With B2GP-PLYP-D3(BJ)//ωB97X-D3(BJ), we obtain for the gas-phase dissociation Ru(EtCp)(CO)2 → Ru(EtCp)(CO) + CO (remark: not checked against measurements) a ΔE_diss(0 K) of 2.49 eV.

With PBE0-D3(BJ)//ωB97X-D3(BJ), we obtain for the dissociation of SiH(SH) into Si(SH) and H in the gas phase (remark: not checked against measurements) a ΔE_diss(0 K) of 3.03 eV.

Calculations on the dissociation of SbBr3 into SbBr2 and Br in the gas phase with r²SCAN-D4//ωB97X-D3(BJ) (remark: not checked against measurements) yield a ΔE_diss(0 K) of 2.79 eV.

Calculations on the dissociation of WSF2 into WSF and F in the gas phase with ωB97M-V//ωB97X-D3(BJ) (remark: not checked against measurements) yield a ΔE_diss(0 K) of 6.12 eV.

With B2GP-PLYP-D3(BJ)//ωB97X-D3(BJ), we obtain for the gas-phase dissociation ZnMeI → ZnMe + I (remark: not checked against measurements) a ΔE_diss(0 K) of 3.45 eV.

With B2GP-PLYP-D3(BJ)//ωB97X-D3(BJ), we obtain for Mn(O2CH)2 → Mn(O2CH) + O2CH (gas phase) (remark: not checked against measurements) a ΔE_diss(0 K) of 5.07 eV.

Calculations on the gas-phase dissociation CoCp(CO)(N2) → CoCp(N2) + CO with B2GP-PLYP-D3(BJ)//ωB97X-D3(BJ) (remark: not checked against measurements; a ground state's spin is unsure) yield a ΔE_diss(0 K) of 1.99 eV.

With PBE0-D3(BJ)//ωB97X-D3(BJ), we obtain for the gas-phase dissociation GeF(OH)3 → Ge(OH)3 + F (remark: not checked against measurements) a ΔE_diss(0 K) of 5.29 eV.

With CCSD(T)//ωB97X-D3(BJ), we obtain for the gas-phase dissociation SnMe(OH) → Sn(OH) + CH3 (remark: not checked against measurements) a ΔE_diss(0 K) of 2.47 eV.

With CCSD(T)//ωB97X-D3(BJ), we obtain for the gas-phase dissociation Bi(SiH3)3 → Bi(SiH3)2 + SiH3 (remark: not checked against measurements) a ΔE_diss(0 K) of 2.21 eV.

Calculations on the gas-phase dissociation IrO2Cl → IrOCl + O with B2GP-PLYP-D3(BJ)//ωB97X-D3(BJ) (remark: not checked against measurements) yield a ΔE_diss(0 K) of 5.06 eV.

With r²SCAN-D4//ωB97X-D3(BJ), we obtain for the gas-phase dissociation MoCl3(NCMe) → MoCl3 + MeCN (NCMe: acetonitrile) (remark: not checked against measurements) a ΔE_diss(0 K) of 0.86 eV.